DFT results

Within HSE06@PBE, tetragonal NaBiO₂ (#141) is found to have a calculated bandgap of 1.6 eV.